{"formula": "Rb2TeBr3Cl3", "sg": "Cm", "xc": "DFT (PBEsol)", "remark": "without LO-TO splitting", "highest phonon wavenumber at q = 0 (without LO–TO splitting) [cm^-1]": 257}